fluorinated anatase TiO2(101), with 10.3 F per nm², reaction Ti* + 4 F* + Sn(acac)2(g) → Ti vacancy + TiF3(acac)(g) + SnF(acac)(g) at a top Ti atom (originally bonded to 4 O and 2 F), 1.16 nm² cell by HSE06-D3(BJ)//r2SCAN+rVV10 (remark: r2SCAN+rVV10 missed its lab check on which materials etch) -> overall energy of reaction per atom etched 3.39 eV
fivefold site on the (100) surface of ScF₃, reaction Sc* + 3 F* + 2 PMe3(g) → Sc vacancy + ScF3(PMe3)2(g) at a top Sc atom (originally bonded to 5 F), 1.62 nm² supercell by r2SCAN+rVV10 (remark: not checked against measurements; the vacancy's form may be peculiar to r2SCAN+rVV10) -> overall energy of reaction per atom etched 3.18 eV
bulk ZrF4 in C2/c, etch reaction ZrF4(s) + 3 H(Me2amd)(g) → ZrF(Me2amd)3(g) + 3 HF(g) (Me2amd = N,N'-dimethylacetamidinate) by r2SCAN+rVV10 -> overall energy of reaction per atom etched 4.00 eV
fluorinated bixbyite In2O3(111), with 3.4 F per nm², reaction In* + 3 F* + HI(g) → In vacancy + InF2I(g) + HF(g) at a top In atom (originally bonded to 3 O and 3 F), 1.78 nm² cell by ωB97M-V//r2SCAN+rVV10 (remark: r2SCAN+rVV10 missed its lab check on which materials etch) -> overall energy of reaction per atom etched 5.62 eV
HfF4(100), reaction Hf* + 4 F* + 3 CH3OH(g) → Hf vacancy + HfF(OCH3)3(g) + 3 HF(g) at a top Hf atom (originally bonded to 6 F), 1.52 nm² cell by r2SCAN+rVV10 (remark: this method missed its lab check on which materials etch) -> overall energy of reaction per atom etched 4.96 eV
Y₂O₃ in its bulk form in Ia-3, etch reaction 1/2 Y2O3(s) + 3 H(Me2amd)(g) → Y(Me2amd)3(g) + 1.5 H2O(g) (Me2amd = N,N'-dimethylacetamidinate) by rev-vdW-DF2//r2SCAN+rVV10 (remark: only r2SCAN+rVV10 has a lab check's verdict) -> overall energy of reaction per atom etched 2.04 eV
InF₃ in its bulk form in R-3c, etch reaction InF3(s) + CO(g) → InF3(CO)(g) by r2SCAN+rVV10 -> overall energy of reaction per atom etched 3.11 eV
GaF₃ in its bulk form in R-3c, etch reaction GaF3(s) + 2 PMe3(g) → GaF3(PMe3)2(g) by RPBE//r2SCAN+rVV10 (remark: only r2SCAN+rVV10 has a lab check's verdict) -> overall energy of reaction per atom etched -0.60 eV
HfF₄(100) with a single extra HfF₄ formula unit, reaction Hf* + 4 F* + Sn(acac)2(g) → HfF3(acac)(g) + SnF(acac)(g) at the added Hf atom (originally bonded to 6 F), 1.52 nm² supercell by ωB97M-V//r2SCAN+rVV10 (remark: r2SCAN+rVV10 missed its lab check on which materials etch) -> overall energy of reaction per atom etched 1.64 eV
fluorinated m-HfO₂(-111), F areal density 18.3 × 10¹⁴ cm⁻², reaction Hf* + 4 F* + SiH4(g) → Hf vacancy + HfHF3(g) + SiH3F(g) at a top Hf atom (originally bonded to already come out onto the surface, 6.3 Å from its site, and has 6 F), rebuilt surface, 1.31 nm² simulation cell by RPBE//r2SCAN+rVV10 (remark: r2SCAN+rVV10 missed its lab check on which materials etch; the surface has many rebuilt forms, and lower ones may exist; the surface is metastable, as it has a lower form) -> overall energy of reaction per atom etched 2.05 eV
five-coordinate site of α-AlF₃(01-12), reaction Al* + 3 F* + THF(g) → Al vacancy + AlF3(THF)(g) at a top Al atom (originally bonded to 5 F), 1.92 nm² supercell by r2SCAN+rVV10 (remark: not checked against measurements) -> overall energy of reaction per atom etched 3.88 eV
AlOF (amorphous), reaction Al* + 3 F* + 3 SiCl4(g) → Al vacancy + AlCl3(g) + 3 SiFCl3(g) at a top Al atom (originally bonded to 4 F and 2 O), rebuilt surface, 1.39 nm² simulation cell by rev-vdW-DF2//r2SCAN+rVV10 (remark: r2SCAN+rVV10 missed its lab check on which materials etch; one site of one small amorphous model) -> overall energy of reaction per atom etched 3.95 eV
(100) surface of LiF, reaction Li* + F* + pyridine(g) → Li vacancy + LiF(py)(g) (py = pyridine) at a top Li atom (originally bonded to 5 F), 1.18 nm² supercell by HSE06-D3(BJ)//r2SCAN+rVV10 (remark: not checked against measurements) -> overall energy of reaction per atom etched 3.24 eV
fluorinated monoclinic HfO2(-111), with 18.3 F per nm², reaction Hf* + 4 F* + 2 HBr(g) → Hf vacancy + HfF2Br2(g) + 2 HF(g) at a top Hf atom (originally bonded to already come out onto the surface, 6.3 Å from its site, and has 6 F), in a rebuilt form of the surface, 1.31 nm² cell by rev-vdW-DF2//r2SCAN+rVV10 (remark: r2SCAN+rVV10 missed its lab check on which materials etch; the surface has many rebuilt forms, and lower ones may exist; the surface is metastable, as it has a lower form) -> overall energy of reaction per atom etched 2.69 eV
bulk Al2O3 in R-3c, etch reaction 1/2 Al2O3(s) + 3 CF3COOH(g) → Al(CF3COO)3(g) + 1.5 H2O(g) by RPBE//r2SCAN+rVV10 (remark: only r2SCAN+rVV10 has a lab check's verdict) -> overall energy of reaction per atom etched 0.32 eV
(10-14) surface of MgCl₂, reaction Mg* + 2 Cl* + 2 pyridine(g) → Mg vacancy + MgCl2(py)2(g) (py = pyridine) at a top Mg atom (originally bonded to 5 Cl), 1.56 nm² supercell by HSE06-D3(BJ)//r2SCAN+rVV10 (remark: not checked against measurements) -> overall energy of reaction per atom etched 0.77 eV
LaF3(0001), reaction La* + 3 F* + 3 CH3OH(g) → La vacancy + La(OCH3)3(g) + 3 HF(g) at a top La atom (originally bonded to 9 F), 1.33 nm² cell by rev-vdW-DF2//r2SCAN+rVV10 (remark: r2SCAN+rVV10 missed its lab check on which materials etch) -> overall energy of reaction per atom etched 7.20 eV
(010) surface of YF₃, reaction Y* + 3 F* + CH3OH(g) → Y vacancy + YF2(OCH3)(g) + HF(g) at a top Y atom (originally bonded to 8 F), 1.66 nm² supercell by RPBE//r2SCAN+rVV10 (remark: r2SCAN+rVV10 missed its lab check on which materials etch) -> overall energy of reaction per atom etched 4.10 eV
ZnCl₂ in its bulk form in Pna21, etch reaction ZnCl2(s) + CH4(g) → ZnCl(CH3)(g) + HCl(g) by r2SCAN+rVV10 -> overall energy of reaction per atom etched 2.99 eV
amorphous HfOF2, reaction Hf* + 4 F* + Al(CH3)3(g) → Hf vacancy + HfF3(CH3)(g) + AlF(CH3)2(g) at a top Hf atom (originally bonded to 6 F), 1.39 nm² cell by RPBE//r2SCAN+rVV10 (remark: r2SCAN+rVV10 missed its lab check on which materials etch; one site of one small amorphous model) -> overall energy of reaction per atom etched 0.90 eV
Ir(111) with an adatom, reaction Ir* + 2 HCl(g) + 2 PMe3(g) → IrCl2(PMe3)2(g) + H2(g) at the added Ir atom (originally bonded to 3 Ir), 1.59 nm² cell by rev-vdW-DF2//r2SCAN+rVV10 (remark: not checked against measurements; its electronic state is in doubt) -> overall energy of reaction per atom etched -2.96 eV
CuCl₂ in its bulk form in C2/m, etch reaction CuCl2(s) + CH3OH(g) → CuCl(OCH3)(g) + HCl(g) by rev-vdW-DF2//r2SCAN+rVV10 (remark: only r2SCAN+rVV10 has a lab check's verdict) -> overall energy of reaction per atom etched 2.05 eV
SnF₄ in its bulk form in I4/mmm, etch reaction SnF4(s) + H2(g) → SnHF3(g) + HF(g) by r2SCAN+rVV10 -> overall energy of reaction per atom etched 2.26 eV
CoCl₂ in its bulk form in R-3m, etch reaction CoCl2(s) + NH3(g) → CoCl2(NH3)(g) by ωB97M-V//r2SCAN+rVV10 (remark: only r2SCAN+rVV10 has a lab check's verdict) -> overall energy of reaction per atom etched 1.21 eV
bare wz-ZnO(10-10), reaction Zn* + 2 H(Me2amd)(g) → Zn vacancy holding 2 H + Zn(Me2amd)2(g) (Me2amd = N,N'-dimethylacetamidinate) at a top Zn atom (originally bonded to 3 O), 1.34 nm² supercell by rev-vdW-DF2//r2SCAN+rVV10 (remark: r2SCAN+rVV10 missed its lab check on which materials etch) -> overall energy of reaction per atom etched 0.04 eV
(110) surface of MgF₂, reaction Mg* + 2 F* + NH3(g) → Mg vacancy + MgF2(NH3)(g) at a top Mg atom (originally bonded to 5 F), 1.58 nm² supercell by rev-vdW-DF2//r2SCAN+rVV10 (remark: not checked against measurements) -> overall energy of reaction per atom etched 4.25 eV
SrF2(111), reaction Sr* + 2 F* + 2 H2(g) → Sr vacancy + SrH2(g) + 2 HF(g) at a top Sr atom (originally bonded to 7 F), 1.29 nm² cell by RPBE//r2SCAN+rVV10 (remark: r2SCAN+rVV10 missed its lab check on which materials etch) -> overall energy of reaction per atom etched 9.48 eV
(110) surface of ZnF₂, reaction Zn* + 2 F* + 2 SiCl4(g) → Zn vacancy + ZnCl2(g) + 2 SiFCl3(g) at a top Zn atom (originally bonded to 5 F), 1.65 nm² supercell by rev-vdW-DF2//r2SCAN+rVV10 (remark: r2SCAN+rVV10 missed its lab check on which materials etch) -> overall energy of reaction per atom etched 0.92 eV
solid Ru in P63/mmc, etch reaction Ru(s) + CO(g) → Ru(CO)(g) by rev-vdW-DF2//r2SCAN+rVV10 (remark: only r2SCAN+rVV10 has a lab check's verdict) -> overall energy of reaction per atom etched 4.38 eV
La₂O₃(0001) (hexagonal, bare surface), reaction La* + 3 Hhfac(g) → La vacancy holding 3 H + La(hfac)3(g) at a top La atom (originally bonded to 6 O), 1.20 nm² supercell by RPBE//r2SCAN+rVV10 (remark: r2SCAN+rVV10 missed its lab check on which materials etch) -> overall energy of reaction per atom etched -2.53 eV
Cu(111) slab with an adatom, reaction Cu* + Htfac(g) → Cu(tfac)(g) + 0.5 H2(g) (tfac = trifluoroacetylacetonate) at the added Cu atom (originally bonded to 3 Cu), 1.37 nm² supercell by rev-vdW-DF2//r2SCAN+rVV10 (remark: not checked against measurements) -> overall energy of reaction per atom etched 1.36 eV